Calculations on Sc<sub>3</sub>Mg<sub>3</sub>CuGe<sub>2</sub> (#189) with r2SCAN yield a Mg quadrupolar coupling constant C<sub>Q</sub> (absolute value) of 3.42 MHz, a frequency of the uppermost Mg NQR line of 1.00 MHz, an electric field gradient V<sub>zz</sub> at Cu of 1.24 ×10²¹ V/m², a Cu quadrupolar asymmetry parameter η<sub>Q</sub> of 0.00, a Cu quadrupolar coupling constant C<sub>Q</sub> (absolute value) of 6.60 MHz and a frequency of the uppermost Cu NQR line of 3.30 MHz.

Calculations on Cu3Zn2Al2 (R-3m) with r2SCAN yield an Al quadrupolar coupling constant C<sub>Q</sub> (absolute value) of 4.92 MHz and a frequency of the uppermost Al NQR line of 1.48 MHz.